DFT results

Formula & Symmetry & Case & Method & Remark & Specific surface energy [J/m2] \\
\hline
(0001)-oriented Tl₆TeO₁₂ surface & #148 & - & r²SCAN & - & 0.57 \\
NaGe2Br5 & C2 & (30-2) surface & r2SCAN+rVV10 & - & 0.19 \\
V2Mn5Co2Al3 & P-3m1 & (01-14) surface & r²SCAN & - & 2.07 \\
(411)-oriented Ba₄Sn₃SbO₁₂ surface & #229 & - & GGA-PBEsol & - & 0.97 \\
CrTiNbO6 & P-421m & (110) surface & r2SCAN+U & - & 0.87 \\
(111)-oriented Ca₃MgS₄ surface & #123 & - & r²SCAN & - & 0.59 \\
(20-21)-oriented CaPb₅ surface & #164 & - & r²SCAN & - & 0.38 \\
(101)-oriented ordered Hg₀.₇₅Zn₀.₂₅S surface & #121 & - & r²SCAN & - & 0.35 \\
Li5BaYCdBiSb3 & P3m1 & (11-20) surface & r²SCAN & - & 0.59 \\
(201)-oriented CaCuNiO₄ surface & #62 & - & r²SCAN & - & 1.39 \\
(10-16)-oriented Ti₄GeB₄N surface & #187 & - & r²SCAN & - & 2.46 \\
(10-11)-oriented SrAgAs surface & #194 & - & r2SCAN+rVV10 & - & 0.98 \\
(201)-oriented LaCuO₃ surface & #15 & - & r2SCAN+U & - & 0.75 \\
(01-12)-oriented delafossite AgCoO₂ surface & #166 & no spin & r2SCAN+U & - & 1.26 \\
CsBaAsSe4 & Pnma & (101) surface & r2SCAN+rVV10 & - & 0.33 \\
In2B3Se3 & P-1 & (001) surface & r²SCAN & perhaps lowered by a distortion & 0.17 \\
(10-1)-oriented Cu₅Al₉TiS₂₀ surface & #8 & - & r²SCAN & - & 0.50 \\
Ti3Al & P63/mmc & (20-21) surface & r²SCAN & - & 2.12 \\
(010)-oriented Cu₂ZnGeTeS₃ surface & #8 & - & r²SCAN & - & 0.50 \\
(110)-oriented Hf₂CN surface & #123 & - & r²SCAN & - & 1.69 \\
(0001)-oriented ordered In₀.₂₅Ga₀.₇₅S surface & #156 & - & r2SCAN+rVV10 & - & 0.13 \\
(104)-oriented ordered IrGa₀.₇₅Al₀.₂₅ surface & #123 & - & r²SCAN & - & 1.40 \\
(110)-oriented Cs₅RbIn₂Bi₂As₂ surface & #12 & - & r2SCAN+rVV10 & - & 0.24 \\
(41-50)-oriented NbNOF₆ surface & #146 & - & r2SCAN+rVV10 & perhaps lowered by a distortion & 0.11 \\